Simulation summary

formula, space group, method, result
BiAsO4, I41/a, WC, theoretical band gap 2.7 eV
CsKSe, "F-43m, No. 216", DD-RSH-CAM, theoretical band gap 3.7 eV
Cu3Au-type ZrIr3, -, PET-OMAD-S (machine-learned potential), longitudinal speed of sound in a polycrystal 5.036 km/s; transverse speed of sound in a polycrystal 2.869 km/s; elastic Debye temperature 383.3 K
RbRhSe2, "R3m, No. 160", DFT-HSE06, theoretical smallest direct gap 2.024 eV